Formula & Space group & System & Theory & Direction-averaged surface stress (tensile positive) [N/m] \\
\hline
Cu$_{2}$BeSiSe$_{4}$ & I-42m & (001) surface plane, outermost layer a half-occupied layer of Cu, subsurface 2 Se & r2SCAN & -0.5 \\